Simulation summary

formula	space group	system	theory	surface energy γ [J/m2]
(001) orthorhombic Hf4 Ni1 Pt3 surface	Pmm2	NM calculation	DFT (r2SCAN)	1.76